Simulation summary

Ta2C (P-3m1), interstitial Sb by PBEsol on r²SCAN geometries (remark: not checked against measurements; it pushes an atom of C off its site) -> solution energy (against bulk Sb) 8.00 eV
hydroxylated monoclinic HfO2(-111), with 2.3 terminal OH, 2.3 bridging OH and 2.3 H2O per nm², reaction O-H* + WF6 → O-WF5* + HF (first ligand exchange), 1.31 nm² cell by transition-state theory on HSE06-D3(BJ)//r²SCAN+rVV10 (remark: r2SCAN+rVV10 missed its lab check on barriers; a higher saddle may lie on the way; the products lie above the transition state) -> log10 of the rate constant of crossing the barrier in s⁻¹ (from the adsorbed state, 100 °C) -1.0, log10 of the rate constant of crossing the barrier in s⁻¹ (from the adsorbed state, 200 °C) 2.0, log10 of the rate constant of crossing the barrier in s⁻¹ (from the adsorbed state, 300 °C) 4.0, log10 of the rate constant of crossing the barrier in s⁻¹ (from the adsorbed state, 400 °C) 5.3